Computed values

At the rev-vdW-DF2 level, solid Pt(cod)(Me)Br (crystal of discrete molecules, P212121, 4 f.u. per primitive cell) (remark: this method missed its lab check on differences between like compounds) shows a vibrational zero-point energy of the vapour relative to the solid of -0.5 kJ mol⁻¹. According to rev-vdW-DF2, solid Rh(C6H8)(C5H4Me) (C6H8 has SMILES C1=CCCC=C1) (hypothetical molecular crystal isostructural with its iridium counterpart, space group P21/c, 4 formula units per primitive cell) (remark: this method missed its lab check on differences between like compounds) has a vibrational zero-point energy of the vapour relative to the solid of -4.1 kJ mol⁻¹.